r2SCAN gives Ca$_{2}$NiPdO$_{6}$ (calcium nickel palladium oxide) (#148) (ordering with R$\bar{3}$ symmetry, 0% of pairs unlike) an energy relative to the R3 ordering of 7.465 meV/atom.
LDA predicts that BiP$_{3}$Rh$_{4}$S$_{4}$ (#1) (ordering with P1 symmetry, 42% of pairs unlike) (remark: doubtful: it includes the strain energy of another functional's geometry) has an energy relative to the R3 ordering of -9.408 meV/atom.
vdW-DF-cx predicts that ScIn$_{3}$S$_{6}$ (scandium indium sulfide) (#148) (remark: doubtful: it includes the strain energy of another functional's geometry) has an energy relative to the R3 ordering of -10.18 meV/atom.
r2SCAN gives FeSnPb$_{2}$O$_{6}$ (iron tin lead oxide) (#148) (ordering with R$\bar{3}$ symmetry, 0% of pairs unlike) (remark: doubtful: it includes the strain energy of another functional's geometry) an energy relative to the R3 ordering of -9.634 meV/atom.
HSE03 predicts that PtNi$_{3}$S$_{6}$ (platinum nickel sulfide) (#155) (remark: doubtful: it includes the strain energy of another functional's geometry) has an energy relative to the R3 ordering of 2.766 meV/atom.
BEEF-vdW gives GeSb$_{2}$Se$_{6}$Si (#148) (ordering with R$\bar{3}$ symmetry, 0% of pairs unlike) an energy relative to the R3 ordering of 1.420 meV/atom.
HSE06+D3 gives HfZrSnSe$_{6}$ (hafnium zirconium tin selenide) (#148) (ordering with R$\bar{3}$ symmetry, 100% of pairs unlike) an energy relative to the R3 ordering of 0.068 meV/atom.
rev-vdW-DF2 gives TiZrSnS6 (R-3) (R-3 order with 100% unlike pairs) an energy relative to the R3 ordering of 0.030 meV/atom.
MACE-MPA-0 (machine-learned potential) gives intermetallic Mo$_{3}$IrPtAl$_{3}$ (#143) (ordering with P3 symmetry, 50% of pairs unlike) an energy relative to the R3 ordering of -3.859 meV/atom.